First-principles data

HfSiC2 (space group R3m), neutral Si-on-Hf antisite, 28-atom cell, from the pure elements / GGA-PBE / defect formation enthalpy ΔHf: 0.2 eV